Calculated properties

SiO2 (amorphous, ordinary density, from bond switching), one He atom, min.-energy site, 1 cell, d(center–nearest atom) = 3.1 Å in pristine glass, min. contact d(He···O) = 3.11 Å by r2SCAN on r2SCAN+rVV10 geometries (remark: not checked against measurements; the glass is a bond-switching model) -> ΔE_sol (free gas → dissolved state, negative if exothermic) -0.01 eV
amorphous InGaZnO4 surface with OH at an areal density of 6.9 nm⁻², C atom (bonded to 3 H and Al; C-Al 1.95 Å) of intact adsorbed AlMe2Cl, adsorbed at a surface density of 0.86 × 10¹⁴ per cm² by PBEsol ΔSCF on r2SCAN+rVV10 geometries (remark: not checked against measurements; one small patch, and a learned potential made the glass; the surface is metastable, as it has a lower form; a bond of the surface opens) -> ΔBE(C 1s) vs. C bonded to 3 H and Al in AlMe2Cl(g) -1.78 eV
formation of cyclo[C(CH2CH3)CH2CH2CH2CH2CH2]* and H* from cyclo[CH(CH2CH3)CH2CH2CH2CH2CH2]* on the Mo(321) facet by r2SCAN+rVV10//rev-vdW-DF2 (remark: not checked against measurements) -> ΔE of reaction with adsorbates at infinite separation -0.60 eV
a-HfO2 slab with 6.7 surface OH per nm², reaction C2H5O* + H2O → EtOH + OH* at a full inhibitor layer of ethanol (bound by EtOH + OH* → C2H5O* + H2O; 5.9 per nm²), supercell area 1.19 nm², p_gas = 10 Pa by transition-state theory on rev-vdW-DF2//r2SCAN+rVV10 (remark: r2SCAN+rVV10 missed its lab check on layers' densities and losses; one patch of a glass that a learned potential made; the reference surface relaxed to a lower form) -> E_a(from adsorbed state, 250 °C) in the Arrhenius rate law 0.61 eV, log10 of the first-order rate constant for reaction of the adsorbed species, in s⁻¹, at 250 °C 7.1, lg(k_rev/s⁻¹), T = 250 °C 12.3, log10 of the reactive uptake coefficient at 250 °C -1.2
hcp Ru(0001) roughened by a two-layer-high mound of about one monolayer of its own atoms, surface cell area 101 Å² by LAK + Boltzmann transport (remark: the same calculation in r2SCAN missed its lab check) -> complement of the specularity parameter, 1 - p (0 for specular scattering) 0.836, surface-scattering contribution to the resistivity–thickness product per surface, thick-film limit 6.00 μΩ cm nm